Calculated properties

With HSE06 hybrid DFT, we obtain for intralayer Fe interstitial in free-standing monolayer 2H-MoTe2 (remark: not checked against measurements) a binding energy of the free neutral atom to the sheet (positive if bound) of 1.92 eV. With r2SCAN+rVV10, we obtain for the etch step F2(g) → F (on a further Si and a further Ge) + F (on its neighbour Ge), with the surface's Si-Ge parted (the first reaction of F2 near the Ge-Ge back bond of (*Ge)2(*SiF)GeF) on Si0.5Ge0.5(100)-(2×1), with one F on each dimer atom (1.22 nm² cell) (remark: one random arrangement of the alloy) a ΔE_ZPE for the barrier measured from the adsorbed state of -0.02 eV, a difference in zero-point vibrational energy between the transition state and the separated reactants of 0.00 eV, a ΔZPE of adsorption before reaction of 0.02 eV and a zero-point energy correction to the reaction energy, from separated reactants to product of 0.03 eV. With scalar-relativistic r2SCAN, we obtain for an isolated neutral V–Sr atom pair (lowest electronic state found, unrestricted calculation) a total spin squared ⟨S²⟩ at an interatomic distance of 0.6 Å of 0.76, a total spin squared ⟨S²⟩ at an interatomic distance of 0.7 Å of 0.76, a total spin squared ⟨S²⟩ at an interatomic distance of 0.8 Å of 0.76, a total spin squared ⟨S²⟩ at an interatomic distance of 0.9 Å of 0.76, a total spin squared ⟨S²⟩ at an interatomic distance of 1 Å of 3.76 and a total spin squared ⟨S²⟩ at an interatomic distance of 1.1 Å of 3.76. Calculations on a Ga atom (bonded to 4 O; 2.78 Å from the defect) at an O vacancy (charge +2; the missing O was bonded to 3 In and 1 Ga; nearest metals In at 2.0 Å, In at 2.2 Å, Ga at 2.8 Å, In at 2.8 Å and In at 3.5 Å) in a-InGaZnO4 obtained at a quenching rate of 270 K ps⁻¹ with LAK on r2SCAN geometries (remark: such values missed their lab check; a learned potential made the glass; the structure isn't a minimum in HSE06; includes a lasting rearrangement of the glass) yield a C_Q (e²qQ/h) of ⁷¹Ga of 21.2 MHz. With ωB97M-V/SMD//B3LYP-D4 with 12 explicit outer waters, we obtain for the acid dissociation C2H6NO2⁺ ⇌ C2H5NO2 + H⁺ in water (ligand, in any protonation state: glycinate) (remark: the method's mean absolute error on like measurements is 1.1 log units; a structure keeps a stray imaginary mode) a dissociation constant (pKa, 25 °C) of 1.7 and a standard Gibbs free energy of reaction at 25 °C of 9.5 kJ mol⁻¹. With HSE06 ΔSCF on r2SCAN+rVV10 geometries, we obtain for a surface O atom (bonded to 2 Zn, and to Hf of the adsorbate; 0.3 Å above the adsorbate-free surface's top heavy atom) beside the adsorbed product of the step Hf(NMe2)4 → Hf(NMe2)3* + NMe2* on bare w-ZnO(10-10) (adsorption density 0.75 nm⁻²) (remark: its lab check passed, but had no case like this; the product may have lower forms) a binding energy E_b of the oxygen 1s level with respect to the vacuum level of the surface without adsorbates (calibrated to one measured line) of 535.59 eV and an O 1s binding energy shift relative to the substrate peak of 0.21 eV. With HSE06 hybrid DFT, we obtain for the Zn_{Si}-Fe_{i} associate in diamond cubic elemental silicon [Fd-3m] (charge -1, spin 3/2, about C3v symmetry, nucleus: Zn with 4 Si at 2.29 to 2.42 Å and 1 Fe at 2.46 Å, part of the defect, 2.46 Å from the atom with the most spin) (remark: the isotropic part lacks core polarization) a zinc-67 hyperfine interaction along the principal axis of weakest coupling of -3.01 MHz, a ⁶⁷Zn principal hyperfine coupling constant (intermediate in magnitude) of -3.01 MHz and a zinc-67 hyperfine interaction along the principal axis of strongest coupling of -4.30 MHz. With r2SCAN-D4/SMD//B3LYP-D4, we obtain for the scission of the Si-N bond of Si(NH2)2(OH)-NHSiH3 (a Si3N4 model cluster) by H2F3⁻ in aqueous solution (extra explicit waters: 3, etchant: 1 M, mechanism: associative) (remark: this method missed its lab check) a Gibbs free energy of the third intermediate (adduct) relative to the separated reactants at 25 °C of -83.8 kJ mol⁻¹, a G(INT4, adduct) − G(separated reactants) at 25 °C of -47.9 kJ mol⁻¹, a G_rel (TS5, H transfer, 25 °C, zero at separated reactants) of -48.5 kJ mol⁻¹, a Gibbs energy change from the separated reactants to the fifth intermediate (adduct) at 25 °C of -48.2 kJ mol⁻¹, a ΔG(isolated reactants → TS6) at 25 °C with the Si-N bond breaking in TS6 of -41.3 kJ mol⁻¹ and a product-complex free energy at 25 °C, referenced to the free reactants of -81.7 kJ mol⁻¹.